Computed values

Calculations on a Zn atom (bonded to 5 O; 2.22 Å from the defect) at an O vacancy with one H 4.3 Å away (charge +1; as H on metal; the missing O was bonded to 3 Ga and 1 Zn; the metals nearest to the vacant site are Ga at 2.1 Å, Zn at 2.2 Å, Ga at 2.4 Å, Ga at 2.5 Å and Ga at 3.1 Å) in low-density non-crystalline InGaZnO₄ (mass density 5.53 g/cm³) with r2SCAN meta-GGA (remark: not checked against measurements; a learned potential made the glass; the structure isn't a minimum in HSE06; without the cell's charged background, about 0.2 eV higher per unit of positive charge; with the core hole its sign may differ) yield an initial-state ΔBE(Zn 1s) vs. the Zn mean in the defect-free film of 0.19 eV and an initial-state contribution to the Zn 1s binding energy shift, referenced to the same atom with no defect present of 0.43 eV.